Calculated properties

Task: estimate the r²SCAN result for the (201) surface of Sc6Zr2O (C2/m) (ending in Zr over Sc2O).
Answer: workfunction 3.5 eV

Task: estimate the r²SCAN result for Mg1 O6 Pd2 Pt1 (110) (No. 65) (terminated by half a layer of O over O and PdPt).
Answer: workfunction 6.4 eV

Task: estimate the r²SCAN result for N2 Sc1 Ti1 (110) (No. 123) (terminated by N2 Sc1 Ti1 over N2 Sc1 Ti1).
Answer: workfunction 2.4 eV

Q: What does r²SCAN give for Er1 Tl1 Zn1 (20-23) (No. 194) (terminated by half a layer of Er over Zn)?
A: The workfunction is 3.7 eV.

Task: estimate the r²SCAN result for N2 Si1 Ti4 (130) (No. 63) (terminated by Si over Ti).
Answer: workfunction 3.8 eV

Q: What does r2SCAN+rVV10 give for tantalum trisulfide (100) (No. 12) (terminated by 2 S over 2 S and 2 S)?
A: The workfunction is 4.7 eV.

Task: estimate the r²SCAN result for the (001) surface of NbRuP (Pnma) (ending in Ru over P).
Answer: workfunction 4.1 eV

Q: What does r²SCAN give for the (110) surface of Y5Al2Sb (I4/mcm) (ending in 2 Y over Al)?
A: The workfunction is 2.9 eV.

Q: What does r²SCAN give for Al1 In1 La1 Zn2 (101) (No. 119) (terminated by Zn over In)?
A: The workfunction is 4.4 eV.

Q: What does r²SCAN give for the (0001) surface of FeCoAs (P-62m) (ending in Co3As2 over Fe3As)?
A: The workfunction is 5.0 eV.

Task: estimate the r²SCAN result for Pd1 Pr1 Zn1 (10-10) (No. 189) (terminated by Pd1 Pr1 Zn1 over Zn).
Answer: workfunction 3.0 eV

Q: What does r²SCAN give for Hf2 In3 Ir2 Ti1 (010) (No. 38) (terminated by In over Ir)?
A: The workfunction is 4.5 eV.

Task: estimate the r²SCAN result for Co1 Ga1 Pr1 (101) (No. 62) (terminated by Pr over Ga).
Answer: workfunction 2.7 eV

Q: What does r²SCAN give for orthorhombic Ruddlesden–Popper La4310 (001) (No. 64) (terminated by half a layer of O over O)?
A: The workfunction is 5.0 eV.

Q: What does r²SCAN give for Au4 Ge1 La2 Si3 (001) (No. 115) (terminated by Au over GeSi)?
A: The workfunction is 4.7 eV.

Q: What does r2SCAN+rVV10 give for Hg1 In4 Se1 Te2 (001) (No. 10) (terminated by half a layer of HgTe over 2 In)?
A: The workfunction is 4.3 eV.